{"formula": "monoclinic Sr4Sb3AsH4", "sg": "Cm", "xc": "r2SCAN", "average volume per atom [Å³/atom]": 25}